DFT results

[r²SCAN] ZrAgGe₂ [P4/nmm]: lowest zone-centre optic mode frequency (negative when imaginary) = 75.40 cm-1
[GGA-PBEsol] Zr₂Nb₄C₃ [P3̄m1]: lowest zone-centre optic mode frequency (negative when imaginary) = -36.75 cm-1
[LDA] ordered Mg₀.₂₅Cd₀.₇₅S₀.₇₅Se₀.₂₅ [P3m1], external pressure of 3 GPa: lowest zone-centre optic mode frequency (negative when imaginary) = 27.95 cm-1
[r²SCAN+D3(BJ)] Y₄Se₃SCl₄ [Fmm2], [100], [001] shear strain component = +2.25%: lowest zone-centre optic mode frequency (negative when imaginary) = 62.86 cm-1
[BEEF-vdW] Pd₅Ni [P4/mmm]: lowest zone-centre optic mode frequency (negative when imaginary) = 70.66 cm-1
[GGA-PBEsol] BaSrSeSO₈ [P3m1], under biaxial strain of +1% in the (101̄0) plane, other dimensions fixed: lowest zone-centre optic mode frequency (negative when imaginary) = -47.02 cm-1, average ε∞ = 2.578, zero-frequency electronic refractive index (directional average) = 1.606
[r²SCAN] CaYB₂O₆ [R3̄]: lowest zone-centre optic mode frequency (negative when imaginary) = 128.8 cm-1
[HSE] RbO₂Cl [C2/c]: lowest zone-centre optic mode frequency (negative when imaginary) = 25.88 cm-1
[PET-OMat-S (machine-learned potential)] Mg4IrPtAl2 [P-6m2]: lowest zone-centre optic mode frequency (negative when imaginary) = 72.81 cm-1
[GGA-PBEsol] YNiSi [P6̄m2]: lowest zone-centre optic mode frequency (negative when imaginary) = 161.1 cm-1
[MACE-MPA-0 (machine-learned potential)] Y₄AgIn [P4/mmm]: lowest zone-centre optic mode frequency (negative when imaginary) = 53.20 cm-1
[LDA] CaCd₂ZnTe₄ [R3m]: lowest zone-centre optic mode frequency (negative when imaginary) = 10.72 cm-1